Q: What does ωB97M-V/SMD//B3LYP-D4 give for the breaking of the Si-O bond in a cluster model of SiO<sub>2</sub>, SiF<sub>3</sub>-OSiH<sub>3</sub>, on reaction with OH⁻ in the aqueous phase (plus 4 explicit H2O, etchant conc. 1 M, proceeding associatively) (remark: this method missed its lab check)?
A: The electronic energy of the fourth transition state relative to the separated reactants (H transfer) is -99.8 kJ/mol, the electronic energy of the fourth intermediate relative to the separated reactants (adduct) is -118.1 kJ/mol, the electronic energy of the fifth transition state relative to the separated reactants (Si-O breaks) is -113.3 kJ/mol and the electronic energy of the product complex relative to the separated reactants is -144.5 kJ/mol.

Q: What does ωB97M-V/SMD//B3LYP-D4 give for Si-N bond breaking by HF(aq) plus H<sub>3</sub>O⁺(aq) in SiCN modeled as a Si(NH<sub>2</sub>)<sub>3</sub>-N(CH<sub>3</sub>)SiH<sub>3</sub> cluster (1 M pre-complexed etchant, +3 explicit H2O, associative route) (remark: this method missed its lab check)?
A: The electronic energy of the fourth transition state relative to the separated reactants (Si-F forms) is -174.0 kJ/mol, the electronic energy of the fourth intermediate relative to the separated reactants (adduct) is -254.2 kJ/mol, the electronic energy of the sixth transition state relative to the separated reactants (H transfer) is -205.8 kJ/mol and the electronic energy of the sixth intermediate relative to the separated reactants (adduct) is -228.0 kJ/mol.